Calculated properties

With HSE06 on r²SCAN geometries, we obtain for an O atom (bonded to 1 In and 3 Zn; 2.74 Å from the defect) at an O vacancy holding two H (charge +2; as one H on metal and a hydroxyl; the missing O was bonded to 2 In and 2 Zn; nearest metals Zn at 1.9 Å, In at 2.0 Å, In at 2.3 Å, Zn at 3.0 Å and Zn at 3.5 Å) in amorphous In-Zn oxide (In:Zn = 1:2) (remark: such values missed their lab check; a learned potential made the glass) a quadrupole coupling C_Q of ¹⁷O of -2.65 MHz. Calculations on a surface Ru atom (bonded to 2 H and 9 Ru; level with the adsorbate-free surface's top heavy atom; one of 3 alike) beside reacted ZrCp(NMe2)3 (turned into C11H24N3Zr (with H from the slab, with no bond to the surface)) on (0001) surface of ruthenium with every fcc hollow occupied by one hydrogen atom (coverage 0.99 per nm²) with r²SCAN+rVV10 (remark: other products may be lower) yield a shortest bond length Ru-H of 1.87 Å, a longest bond length Ru-H of 1.88 Å, a shortest bond length Ru-Ru of 2.59 Å and a longest bond length Ru-Ru of 2.72 Å. Calculations on a C atom (bonded to H and 2 N) of intact adsorbed imidazole on hydroxylated monoclinic HfO2(-111) surface (2.3 terminal OH/nm², 2.3 bridging OH/nm²) (coverage 0.76 per nm²) with PBEsol ΔSCF on r²SCAN+rVV10 geometries (remark: its lab check passed, but had no case like this) yield a core-level C 1s binding energy (from the vacuum level of the adsorbate-free surface, calibrated to one measured line) of 292.20 eV. Calculations on fragmentation of a free Sn(O2CH) molecule into Sn⁺ + O2CH⁻ by inelastic electron scattering with B2GP-PLYP-D3(BJ)//ωB97X-D3(BJ) (remark: not checked against measurements) yield a thermochemical threshold energy at 0 K of 7.72 eV. Calculations on diethylzinc adsorbed on a full inhibitor layer of (dimethylamino)trimethylsilane (bound by SiMe3(NMe2) + H* → SiC3H9* + C2H7N; 2.8 per nm²), less one molecule per cell, on amorphous SiO2 with 4.1 OH per nm² (1.45 nm² cell) with rev-vdW-DF2//r²SCAN+rVV10 (remark: not checked against measurements; one patch of a glass that a learned potential made; the slab has a lower form) yield a molecular adsorption energy (negative if bound) of -0.62 eV. Calculations on an O atom (bonded to 1 In, 1 Ga and 2 Zn at 1.85 to 2.63 Å) in amorphous In-Ga-Zn oxide (In:Ga:Zn = 2:2:1) (defect-free, quenched sample 4) with LAK on r²SCAN geometries (remark: such values missed their lab check; a learned potential made the glass) yield a quadrupole coupling C_Q of ¹⁷O of -3.42 MHz. Calculations on YOsB2 (Pnma, orthorhombic) (r2SCAN structure, axes b < a < c) with HSE06 + Boltzmann transport with a constant relaxation time (remark: the same calculation in r2SCAN missed its lab check on Hall coefficients for a constant mean free path; a component's sign depends on the scattering that is assumed) yield an ordinary weak-field Hall coefficient at 295 K (negative if electron-like) (field along a) of -42.8 ×10⁻¹⁰ m³/C, an ordinary weak-field Hall coefficient at 295 K (negative if electron-like) (field along b) of 4.95 ×10⁻¹⁰ m³/C, an ordinary weak-field Hall coefficient at 295 K (negative if electron-like) (field along c) of 2.13 ×10⁻¹⁰ m³/C and an ordinary weak-field Hall coefficient at 295 K (negative if electron-like) (averaged over directions) of -11.9 ×10⁻¹⁰ m³/C. Calculations on gaseous YCl2 (name: yttrium dichloride) with CCSD(T)//ωB97X-D3(BJ) (remark: not checked against measurements) yield a vertical ionization energy of 6.72 eV, an adiabatic ionization energy of 6.64 eV, a vertical electron affinity of 1.57 eV, an adiabatic electron affinity of 1.64 eV and an anion vertical detachment energy of 1.72 eV.